Cs₂LaNp₃O₁₂ (cesium lanthanum neptunium oxide) (space group C2/m) was studied in r2SCAN+U, where its ΔHf equals -2.87 eV atom⁻¹.